Relaxed structures from a DFT study of these cases:
- N on O's site with added F near the interface of amorphous Al2O3 on amorphous InGaZnO4
- N on O's site near the interface of amorphous Al2O3 on amorphous InGaZnO4

They can include metastable forms and reference structures, such as a clean host or a free molecule. Learned potentials proposed many of the starting structures, and made any amorphous part.

A periodic cell (Al52Ga20In20NO157Zn20, charge +5), relaxed in r2SCAN:
270
Lattice="11 0 0 0 11 0 0 0 25.6374" pbc="T T T"
Ga 8.307 3.738 0.281
O 7.546 9.468 0.251
O 0.265 9.906 0.268
In 2.609 3.912 0.52
Zn 6.962 0.255 0.711
Zn 3.565 0.452 0.671
O 5.669 7.177 0.669
In 9.392 9.072 1.022
Ga 5.703 5.291 1.068
O 8.998 5.278 1.147
In 3.57 7.482 1.133
O 5.845 3.238 1.161
In 10.954 6.119 1.167
O 1.387 7.694 1.196
O 3.85 5.343 1.43
O 9.107 2.622 1.565
Zn 10.991 2.903 1.635
O 3.197 2.121 1.732
O 3.284 9.826 1.725
O 0.462 0.979 1.774
Zn 1.413 9.617 1.858
O 0.964 4.441 2.246
O 5.739 0.256 2.401
O 8.721 10.633 2.411
Ga 5.518 2.101 2.496
O 9.614 7.537 2.541
O 6.397 5.603 2.88
Zn 8.391 5.896 2.906
Ga 10.291 0.354 3.013
O 4.292 7.722 3.172
Zn 8.632 2.951 3.355
Ga 2.771 1.998 3.501
O 0.29 9.741 3.481
In 4.243 9.906 3.569
O 6.971 2.162 3.72
O 1 6.705 3.849
O 4.492 2.767 3.924
Zn 4.927 4.758 3.888
Ga 1.388 4.879 3.998
Ga 10.663 7.982 3.987
In 7.34 10.968 4.063
O 9.327 4.458 4.343
Zn 2.835 7.151 4.312
O 9.948 1.511 4.406
In 6.012 7.393 4.363
O 2.901 0.418 4.47
O 1.592 2.971 4.512
O 3.18 5.212 4.638
O 5.962 9.49 4.659
O 7.95 6.978 4.954
Zn 1.451 10.079 4.991
O 2.921 8.859 5.211
Zn 10.679 3.246 5.314
Ga 5.844 2.508 5.371
O 6.16 4.341 5.514
O 8.7 10.067 5.467
O 10.687 8.186 5.808
O 6.871 1.083 5.93
In 8.165 5.104 5.935
O 0.828 4.809 6.037
O 5.124 6.892 6.25
In 2.747 3.83 6.293
In 9.756 0.59 6.367
O 4.323 2.229 6.505
Zn 2.952 0.752 6.555
In 8.666 8.29 6.589
Zn 0.308 6.526 6.698
O 0.784 10.794 6.674
O 9.934 2.624 7.045
In 3.815 8.263 7.001
O 9.384 6.356 7.334
Zn 5.638 5.354 7.4
In 6.414 10.801 7.429
O 4.236 10.371 7.453
O 1.709 7.688 7.644
O 2.124 2.276 7.699
O 7.43 4.459 7.83
Ga 0.779 9.32 7.789
O 3.981 4.407 7.894
O 7.013 8.835 7.852
O 8.467 0.472 8.09
Ga 4.275 2.485 8.441
In 8.086 2.568 8.439
O 6.044 1.723 8.615
In 0.397 3.149 8.597
O 10.073 9.165 8.563
Zn 8.687 5.502 8.956
O 4.037 8.253 9.185
O 1.883 9.829 9.287
Ga 3.892 10.128 9.35
O 5.477 5.978 9.393
O 1.72 4.526 9.544
O 3.623 0.966 9.648
O 9.553 3.866 9.572
Zn 2.097 7.728 9.641
In 6.212 7.92 9.568
Ga 3.782 5.073 9.664
O 10.893 1.428 9.768
In 9.426 0.004 9.885
Zn 1.58 0.62 9.93
O 8.277 7.082 10.096
Ga 9.869 8.058 10.051
O 5.689 10.073 10.249
O 4.309 3.372 10.253
Zn 6.285 0.969 10.391
O 0.376 7.137 10.408
O 8.095 1.551 10.565
O 3.055 6.279 10.986
Ga 3.642 2.024 11.269
In 0.936 5.352 11.259
O 9.707 9.474 11.278
In 9.35 2.904 11.527
O 2.019 1.416 11.674
O 3.425 9.327 11.848
Zn 7.842 6.422 11.907
Ga 4.11 7.536 11.861
O 5.95 7.688 12.033
O 5.169 1.218 12.107
Zn 5.155 10.194 12.223
O 10.985 3.867 12.261
O 8.181 4.612 12.273
O 10.072 1.276 12.86
O 3.739 3.67 12.932
Ga 0.918 1.267 13.107
Ga 9.86 9.018 13.073
N 4.987 3.732 13.166
O 8.379 7.826 13.184
O 5.493 4.829 13.266
O 0.6 8.247 13.356
Ga 2.29 9.184 13.352
O 3.387 7.343 13.532
Ga 5.927 1.954 13.614
O 1.137 5.568 13.586
Zn 3.11 5.454 13.651
Ga 6.691 8.302 13.766
O 7.613 2.483 13.87
O 6.219 10.123 13.906
Al 8.082 4.222 13.971
O 1.504 10.76 13.96
Al 0.267 4.046 14.073
O 1.26 2.621 14.244
Al 0.716 6.981 14.62
O 9.556 9.978 14.579
In 9.267 1.103 14.816
O 9.62 3.942 14.751
O 7.463 5.6 14.919
O 3.156 9.259 15.06
O 5.255 1.444 15.245
O 5.752 7.609 15.243
O 4.104 5.733 15.422
Al 3.694 7.578 15.449
O 10.209 7.191 15.47
Al 6.127 10.887 15.574
Al 2.002 10.439 15.737
Al 5.842 5.745 15.813
O 2.003 6.821 15.763
O 3.116 3.467 15.879
O 0.736 4.321 16.027
Al 8.647 6.489 16.03
Al 9.888 8.957 16.019
O 7.752 0.332 16.119
Al 1.465 2.545 16.067
Al 2.462 5.089 16.248
O 2.313 1.035 16.303
O 10.593 1.934 16.283
O 8.232 8.253 16.309
Al 4.602 2.742 16.426
O 0.511 9.623 16.378
O 5.848 4.053 16.543
Al 9.886 3.592 16.654
O 5.534 9.739 16.744
Al 6.576 8.245 16.954
O 8.938 5.114 17.099
O 8.136 2.758 17.157
O 6.699 6.388 17.308
O 3.979 7.683 17.336
Al 7.33 4.264 17.56
O 2.751 10.153 17.639
Al 7.901 1.114 17.743
O 4.349 1.934 17.929
Al 4.232 9.336 17.896
O 2.547 5.238 17.971
O 1.544 2.603 18.056
Al 0.994 9.57 18.119
Al 2.652 1.065 18.171
Al 2.78 6.906 18.448
O 10.319 3.492 18.479
O 6.504 0.501 18.628
O 1.4 7.944 18.601
O 10.212 9.08 18.572
O 9.366 0.778 18.677
Al 10.912 1.795 18.732
Al 1.177 4.307 18.74
O 6.775 8.494 18.706
O 0.919 0.221 18.829
O 0.112 5.728 18.875
Al 7.221 6.76 19.146
O 7.484 4.712 19.266
Al 9.462 5.025 19.251
O 8.954 6.809 19.308
Al 10.709 7.42 19.302
Al 5.157 1.494 19.494
O 4.58 9.335 19.655
Al 9.495 10.291 19.662
Al 6.408 9.95 19.831
O 3.381 0.871 19.876
O 3.491 6.744 20.035
O 5.974 6.365 20.341
O 1.885 4.248 20.413
O 0.472 1.92 20.474
O 6.022 2.79 20.459
O 8.018 10.189 20.526
Al 1 0.191 20.747
Al 6.162 4.603 20.806
Al 4.884 7.744 20.815
O 5.602 0.34 20.89
O 2.085 9.755 20.851
O 9.797 4.689 20.961
O 0.132 7.451 21.023
Al 3.781 10.457 20.98
Al 2.972 5.471 21.14
O 10.466 10.374 21.087
Al 1.312 2.988 21.539
O 6.25 8.765 21.464
O 4.406 4.555 21.661
Al 6.627 1.651 21.838
Al 1.684 8.173 21.802
Al 0.082 5.773 21.861
O 3.637 8.284 22.046
O 1.849 6.291 22.223
Al 7.627 9.616 22.161
O 8.289 2.337 22.27
O 7.208 4.849 22.304
Al 8.891 4.185 22.415
O 2.71 2.446 22.534
O 1.019 0.475 22.551
O 0.455 3.982 22.677
O 3.896 10.943 22.776
Al 4.162 3.354 22.94
Al 10.628 10.238 22.888
O 7.019 0.1 23.034
O 9.092 9.074 23.013
O 5.626 2.38 23.147
O 9.789 5.923 23.114
Al 2.492 0.84 23.333
O 0.793 8.864 23.3
O 5.041 6.453 23.594
Al 6.595 5.764 23.704
Al 4.142 7.914 23.676
Al 9.287 7.452 23.777
Al 5.375 10.831 23.765
Al 8.713 1.697 23.885
O 10.027 0.53 24.215
O 9.344 3.523 24.236
O 7.589 7.167 24.22
O 5.357 9.129 24.275
Al 0.126 3.926 24.368
O 4.076 3.472 24.711
O 2.838 8.044 24.833
O 2.162 0.499 24.992
Al 5.73 2.633 25.024
Al 1.053 8.385 25.032
O 6.72 4.622 25.104
O 7.509 1.948 25.192
O 10.285 7.642 25.248
Al 6.543 8.21 25.214
O 5.214 0.8 25.27
O 1.026 5.132 25.267
O 0.652 2.574 25.381
Al 0.46 0.737 25.513

A periodic cell (Al52Ga20In20NO157Zn20, charge +5), relaxed in HSE06:
270
Lattice="11 0 0 0 11 0 0 0 25.6374" pbc="T T T"
Ga 8.318 3.749 0.274
O 7.549 9.464 0.263
O 0.248 9.905 0.261
In 2.621 3.927 0.522
O 5.662 7.198 0.647
Zn 6.903 0.235 0.673
Zn 3.53 0.518 0.679
Ga 5.708 5.318 1.043
In 9.391 9.075 1.022
O 9.018 5.284 1.136
In 10.967 6.124 1.145
In 3.57 7.494 1.109
O 5.819 3.242 1.166
O 1.398 7.703 1.168
O 3.86 5.358 1.419
O 9.106 2.644 1.563
Zn 0.005 2.898 1.613
O 3.097 2.167 1.744
O 0.429 0.966 1.758
Zn 1.418 9.637 1.837
O 3.283 9.894 1.751
O 0.935 4.457 2.266
O 5.779 0.29 2.392
Ga 5.635 2.117 2.528
O 9.644 7.543 2.519
O 8.766 10.577 2.484
O 6.401 5.62 2.854
Zn 8.423 5.89 2.897
Ga 10.322 0.337 3.045
O 4.287 7.739 3.126
Zn 8.695 2.933 3.369
Ga 2.787 2.023 3.526
O 0.353 9.752 3.504
In 4.258 9.914 3.566
O 7.033 2.172 3.773
Zn 4.898 4.754 3.81
O 1.041 6.741 3.818
O 4.528 2.744 3.919
Ga 1.4 4.91 3.999
Ga 10.698 7.991 3.953
In 7.353 10.963 4.073
Zn 2.865 7.169 4.292
In 6.036 7.388 4.277
O 9.996 1.499 4.438
O 9.321 4.461 4.363
O 2.942 0.447 4.518
O 6.01 9.447 4.527
O 1.635 3.001 4.556
O 3.2 5.228 4.624
O 7.962 6.983 4.929
Zn 1.486 10.049 5.048
O 2.976 8.853 5.235
Zn 10.707 3.27 5.331
Ga 5.812 2.528 5.381
O 6.164 4.351 5.466
O 8.645 10.149 5.584
O 10.649 8.21 5.762
O 6.607 0.98 5.871
In 8.17 5.135 5.93
O 0.819 4.89 5.968
O 5.24 6.963 6.202
In 9.804 0.619 6.42
In 2.706 3.949 6.363
Zn 3.011 0.824 6.526
In 8.649 8.3 6.549
O 4.333 2.476 6.646
Zn 0.315 6.595 6.688
O 0.816 10.806 6.717
In 3.848 8.207 7.014
O 9.952 2.657 7.051
Zn 5.527 5.266 7.167
O 9.385 6.382 7.313
O 4.246 10.393 7.445
In 6.46 10.81 7.481
O 1.703 7.742 7.675
O 2.151 2.373 7.76
O 7.363 4.531 7.806
O 3.696 5.13 7.811
O 7.096 8.882 7.928
Ga 0.832 9.392 7.899
O 8.458 0.59 8.1
Ga 4.174 2.241 8.546
In 7.964 2.635 8.549
O 10.12 9.241 8.636
O 6.014 1.673 8.691
In 0.289 3.027 8.667
Zn 8.758 5.525 8.924
O 4.232 8.2 9.126
Ga 3.949 10.081 9.325
O 1.97 9.749 9.39
Ga 3.136 4.94 9.525
O 9.427 3.818 9.631
O 1.322 4.571 9.601
O 3.631 0.872 9.726
O 0.001 1.261 9.708
Zn 2.069 7.711 9.683
In 6.327 8.121 9.727
O 5.778 5.905 9.775
In 9.412 0.033 9.898
O 3.95 3.381 10.046
Zn 1.7 0.57 10.096
O 8.299 7.143 10.089
Ga 9.873 8.125 10.105
O 5.683 10.088 10.324
Zn 6.27 0.986 10.521
O 0.312 7.129 10.478
O 8.109 1.529 10.616
O 6.517 4.08 10.555
N 6.432 5.271 10.675
O 2.984 6.3 10.82
O 9.675 9.523 11.333
In 0.669 5.366 11.444
Ga 3.659 2.302 11.536
In 9.185 2.923 11.701
O 2.088 1.447 11.771
Zn 7.839 6.446 11.931
Ga 4.023 7.409 11.918
O 5.854 7.749 12.027
O 3.336 9.181 11.954
O 5.132 1.22 12.114
O 0.053 3.595 12.258
Zn 4.993 10.239 12.294
O 8.637 4.834 12.493
O 10.001 1.249 12.977
O 4.252 3.451 12.953
Ga 0.872 1.33 13.106
Ga 9.776 9.032 13.128
O 8.289 7.884 13.196
Ga 2.116 9.233 13.34
O 0.523 8.231 13.393
O 3.484 6.878 13.544
Ga 5.595 2.304 13.582
O 7.314 2.779 13.63
O 0.83 5.544 13.578
Zn 3.663 4.987 13.787
Ga 6.594 8.32 13.766
O 6.125 10.108 13.919
O 1.458 10.805 13.991
Al 0.193 3.973 14.103
Al 8.109 4.267 14.054
O 1.213 2.585 14.338
Al 0.648 6.925 14.637
O 9.575 9.948 14.671
O 9.568 3.688 14.841
In 9.382 1.041 14.955
O 7.434 5.604 14.975
O 3.066 9.123 14.963
O 5.241 1.535 15.245
O 5.737 7.598 15.272
Al 3.666 7.463 15.398
Al 6.099 10.967 15.514
O 4.16 5.672 15.589
O 10.18 7.163 15.564
O 1.982 6.739 15.726
Al 2.029 10.403 15.747
O 3.104 3.47 15.877
Al 5.87 5.749 15.939
O 7.726 0.394 16.092
Al 1.475 2.517 16.126
O 0.689 4.281 16.082
Al 9.913 8.917 16.102
Al 8.587 6.512 16.151
O 2.343 1.008 16.317
Al 2.408 5.067 16.273
O 8.232 8.293 16.362
O 0.543 9.594 16.391
O 10.64 1.865 16.466
Al 4.6 2.76 16.464
Al 9.904 3.556 16.718
O 5.871 4.05 16.658
O 5.524 9.793 16.711
Al 6.566 8.306 16.938
O 8.929 5.072 17.126
O 8.17 2.717 17.232
O 6.773 6.442 17.334
O 3.969 7.678 17.322
Al 7.361 4.194 17.63
O 2.767 10.121 17.615
Al 7.888 1.076 17.763
Al 4.255 9.324 17.882
O 4.344 1.939 17.955
O 2.52 5.23 17.99
O 1.577 2.593 18.073
Al 1.022 9.549 18.121
Al 2.666 1.048 18.18
Al 2.792 6.895 18.448
O 10.34 3.484 18.528
O 10.221 9.058 18.544
O 6.492 0.491 18.649
O 1.409 7.926 18.619
O 9.362 0.726 18.67
Al 10.915 1.758 18.67
O 6.735 8.517 18.702
O 0.937 0.197 18.818
Al 1.161 4.287 18.763
O 0.104 5.719 18.899
Al 7.222 6.793 19.152
O 7.492 4.71 19.305
Al 9.459 5.029 19.272
O 8.954 6.818 19.298
Al 10.719 7.408 19.305
Al 5.147 1.487 19.511
O 4.568 9.334 19.655
Al 9.496 10.256 19.654
Al 6.394 9.957 19.846
O 3.386 0.843 19.879
O 3.505 6.729 20.035
O 5.985 6.374 20.345
O 0.479 1.903 20.444
O 1.88 4.241 20.428
O 6.011 2.794 20.467
O 8.019 10.161 20.519
Al 0.991 0.185 20.733
Al 6.166 4.611 20.816
Al 4.882 7.745 20.808
O 5.605 0.344 20.909
O 2.069 9.746 20.851
O 9.786 4.702 20.98
O 0.12 7.449 21.028
Al 3.764 10.431 20.982
Al 2.969 5.466 21.141
O 10.464 10.355 21.075
Al 1.296 2.969 21.531
O 6.239 8.775 21.464
O 4.403 4.558 21.676
Al 6.623 1.663 21.838
Al 1.67 8.169 21.798
Al 0.079 5.768 21.861
O 3.633 8.294 22.033
O 1.845 6.295 22.214
Al 7.621 9.621 22.159
O 8.276 2.349 22.273
O 7.202 4.854 22.319
Al 8.886 4.192 22.427
O 1 0.477 22.537
O 2.697 2.441 22.536
O 0.447 3.972 22.671
O 3.877 10.94 22.77
Al 4.152 3.343 22.937
Al 10.618 10.237 22.876
O 7.027 0.111 23.034
O 9.084 9.074 23.007
O 9.798 5.923 23.126
O 5.608 2.361 23.151
Al 2.471 0.834 23.323
O 0.784 8.866 23.295
O 5.053 6.49 23.593
Al 6.593 5.779 23.708
Al 4.15 7.948 23.664
Al 5.366 10.863 23.739
Al 9.295 7.456 23.773
Al 8.692 1.693 23.879
O 10.007 0.526 24.199
O 9.335 3.527 24.233
O 7.597 7.175 24.216
O 5.37 9.159 24.258
Al 0.123 3.913 24.359
O 4.075 3.479 24.707
O 2.848 8.073 24.824
O 2.14 0.497 24.981
Al 5.72 2.633 25.028
Al 1.052 8.4 25.025
O 6.717 4.64 25.116
O 7.495 1.96 25.19
O 10.288 7.649 25.244
Al 6.543 8.223 25.193
O 5.191 0.808 25.261
O 1.034 5.099 25.276
O 0.622 2.559 25.365
Al 0.436 0.734 25.5

A periodic cell (Al52Ga20In20NO157Zn20, charge +4, net moment 1 μB), relaxed in HSE06:
270
Lattice="11 0 0 0 11 0 0 0 25.6374" pbc="T T T"
Ga 8.308 3.755 0.293
O 7.567 9.469 0.265
O 0.263 9.909 0.262
In 2.609 3.929 0.499
Zn 6.907 0.247 0.602
O 5.677 7.194 0.639
Zn 3.531 0.562 0.651
Ga 5.72 5.317 1.05
In 9.409 9.07 1.032
O 9.009 5.288 1.147
In 3.566 7.462 1.072
O 1.405 7.706 1.141
O 5.885 3.233 1.176
In 10.964 6.132 1.153
O 3.867 5.349 1.366
O 9.087 2.636 1.576
Zn 10.998 2.905 1.619
O 3.33 9.87 1.627
O 0.426 0.978 1.747
O 3.073 2.19 1.701
Zn 1.462 9.626 1.826
O 5.878 0.319 2.345
O 0.928 4.474 2.262
O 9.694 7.541 2.514
Ga 5.784 2.131 2.565
O 8.856 10.496 2.571
O 6.412 5.587 2.852
Zn 8.469 5.867 2.954
Ga 10.402 0.309 3.079
O 4.275 7.7 3.088
Zn 8.777 2.888 3.412
In 4.352 9.853 3.398
Ga 2.855 2.056 3.492
O 0.478 9.771 3.533
O 1.095 6.784 3.777
O 7.124 2.116 3.906
O 4.599 2.761 3.87
Zn 4.924 4.757 3.863
Ga 10.759 8.023 3.939
Ga 1.444 4.945 3.983
In 7.377 10.916 4.059
O 9.346 4.463 4.345
Zn 2.886 7.211 4.325
In 6.041 7.306 4.274
O 6.1 9.342 4.312
O 3.099 0.405 4.35
O 10.024 1.471 4.449
O 1.693 3.008 4.52
O 3.231 5.255 4.622
O 7.977 6.938 4.93
Zn 1.613 10.177 5.114
Zn 10.801 3.273 5.308
O 3.047 8.892 5.264
Ga 5.815 2.558 5.402
O 6.193 4.345 5.498
O 6.017 0.743 5.71
O 10.559 8.215 5.724
O 8.407 10.299 5.835
O 0.845 4.951 5.881
In 8.234 5.098 5.962
Zn 4.025 0.521 6.087
O 5.272 6.951 6.207
In 2.686 3.968 6.396
In 9.828 0.707 6.503
O 4.276 2.485 6.609
In 8.628 8.275 6.562
Zn 0.294 6.612 6.688
O 0.695 10.764 6.69
O 10.079 2.732 6.998
In 3.819 8.1 7.054
Zn 5.568 5.319 7.309
O 9.409 6.372 7.339
In 6.654 10.791 7.444
O 4.436 10.218 7.463
O 1.651 7.751 7.659
O 7.381 4.58 7.8
O 3.678 5.226 7.807
O 2.149 2.631 7.937
Ga 0.798 9.416 7.911
O 7.148 8.841 7.973
O 8.424 0.797 8.136
Ga 3.983 2.217 8.52
O 5.902 1.631 8.636
In 0.247 3.1 8.726
O 10.082 9.299 8.658
In 7.701 2.78 8.838
Zn 8.723 5.563 8.979
O 4.154 8.149 9.164
Ga 3.962 10.045 9.306
O 1.957 9.747 9.368
Ga 3.137 4.948 9.533
O 1.288 4.686 9.615
O 3.596 0.818 9.7
O 10.982 1.275 9.699
O 9.409 3.837 9.675
O 5.762 5.891 9.708
Zn 2.047 7.71 9.695
In 6.288 8.015 9.708
In 9.369 0.092 9.921
Zn 1.677 0.567 10.074
O 3.916 3.369 10.056
O 8.319 7.169 10.108
Ga 9.855 8.175 10.127
O 5.658 10.023 10.336
Zn 6.163 0.942 10.476
O 6.625 3.963 10.486
O 0.307 7.209 10.54
O 8.022 1.5 10.708
N 6.476 5.227 10.68
O 2.946 6.282 10.871
O 9.657 9.571 11.355
In 0.669 5.412 11.462
Ga 3.637 2.325 11.551
In 9.129 2.961 11.72
O 2.072 1.448 11.763
Zn 7.735 6.363 11.881
Ga 4.006 7.396 11.914
O 3.31 9.17 11.964
O 5.091 1.205 12.118
O 5.825 7.735 12.053
O 0.039 3.609 12.247
Zn 4.983 10.211 12.287
O 8.672 4.856 12.56
O 9.984 1.282 12.989
O 4.224 3.437 12.99
Ga 0.856 1.338 13.094
Ga 9.736 9.001 13.117
O 8.269 7.837 13.184
Ga 2.091 9.23 13.338
O 0.5 8.227 13.421
Ga 5.59 2.295 13.565
O 0.837 5.535 13.605
O 3.467 6.894 13.561
O 7.304 2.783 13.665
Zn 3.666 5.01 13.757
Ga 6.584 8.298 13.753
O 6.117 10.092 13.923
O 1.432 10.807 13.989
Al 0.166 3.964 14.07
Al 8.101 4.269 14.085
O 1.186 2.585 14.347
Al 0.641 6.917 14.653
O 9.547 9.941 14.655
O 9.565 3.692 14.868
In 9.374 1.039 14.953
O 7.421 5.593 15.015
O 3.038 9.123 14.974
O 5.238 1.529 15.243
O 5.73 7.593 15.286
Al 3.65 7.462 15.393
Al 6.093 10.961 15.504
O 4.146 5.666 15.59
O 10.169 7.153 15.578
Al 1.999 10.405 15.736
O 1.97 6.739 15.751
O 3.092 3.457 15.893
Al 5.851 5.747 15.955
O 7.719 0.391 16.095
Al 1.464 2.518 16.128
O 0.685 4.273 16.128
Al 9.895 8.912 16.07
Al 8.579 6.508 16.164
O 2.322 1.002 16.319
Al 2.405 5.059 16.273
O 8.225 8.287 16.377
O 0.513 9.599 16.397
O 10.629 1.857 16.487
Al 4.593 2.749 16.459
Al 9.908 3.561 16.724
O 5.851 4.049 16.682
O 5.516 9.797 16.715
Al 6.551 8.304 16.934
O 8.16 2.72 17.239
O 8.925 5.076 17.154
O 3.964 7.679 17.323
O 6.758 6.439 17.352
Al 7.349 4.195 17.637
O 2.749 10.12 17.622
Al 7.88 1.077 17.76
Al 4.241 9.328 17.874
O 4.335 1.923 17.952
O 2.523 5.227 17.995
O 1.572 2.585 18.084
Al 1.004 9.546 18.123
Al 2.654 1.042 18.177
Al 2.783 6.895 18.439
O 10.334 3.484 18.537
O 1.402 7.925 18.621
O 10.22 9.058 18.576
O 6.487 0.492 18.653
O 9.349 0.729 18.677
Al 10.906 1.756 18.66
Al 1.152 4.287 18.749
O 6.729 8.521 18.702
O 0.922 0.194 18.823
O 0.099 5.722 18.903
Al 7.216 6.801 19.153
O 7.484 4.705 19.315
Al 9.453 5.03 19.264
O 8.946 6.819 19.309
Al 10.711 7.41 19.31
Al 5.137 1.483 19.508
O 4.561 9.336 19.649
Al 9.489 10.262 19.66
Al 6.387 9.96 19.839
O 3.373 0.841 19.883
O 3.499 6.733 20.029
O 5.979 6.377 20.344
O 0.468 1.905 20.444
O 1.87 4.245 20.423
O 6.005 2.791 20.462
O 8.01 10.164 20.52
Al 0.98 0.188 20.729
Al 6.166 4.611 20.806
Al 4.877 7.748 20.796
O 2.054 9.745 20.849
O 5.597 0.343 20.908
O 9.781 4.706 20.977
O 0.113 7.449 21.034
Al 3.751 10.422 20.977
Al 2.965 5.465 21.128
O 10.451 10.367 21.085
Al 1.29 2.971 21.523
O 6.232 8.773 21.462
O 4.4 4.558 21.665
Al 6.624 1.661 21.83
Al 1.664 8.17 21.795
Al 0.078 5.767 21.854
O 3.633 8.306 22.021
O 1.845 6.296 22.206
Al 7.614 9.62 22.155
O 8.28 2.352 22.265
O 7.199 4.857 22.313
Al 8.882 4.199 22.421
O 0.997 0.483 22.532
O 2.696 2.45 22.529
O 0.442 3.971 22.669
O 3.867 10.939 22.764
Al 4.156 3.346 22.929
Al 10.614 10.243 22.877
O 7.019 0.109 23.025
O 9.078 9.077 23.006
O 5.616 2.372 23.139
O 9.799 5.924 23.125
Al 2.466 0.844 23.312
O 0.779 8.871 23.29
O 5.051 6.491 23.575
Al 4.157 7.952 23.648
Al 6.59 5.782 23.703
Al 5.36 10.862 23.722
Al 9.295 7.459 23.769
Al 8.709 1.713 23.873
O 10.008 0.531 24.198
O 9.325 3.537 24.233
O 7.597 7.175 24.212
O 5.377 9.16 24.255
Al 0.11 3.928 24.356
O 4.083 3.477 24.7
O 2.845 8.058 24.792
O 2.132 0.52 24.967
Al 5.732 2.645 25.018
Al 1.054 8.4 25.016
O 6.71 4.634 25.104
O 5.191 0.82 25.233
O 7.503 1.956 25.174
O 10.287 7.653 25.237
Al 6.555 8.229 25.195
O 1.025 5.113 25.267
O 0.603 2.572 25.363
Al 0.434 0.742 25.502
